## CuHgTeI (Pmma)
HSE06+D3 results
magnetic moment: 0.0 μ_B/atom

## Sr4Bi2Te (I-42d)
r²SCAN results
magnetic moment: 0.0 μ_B/atom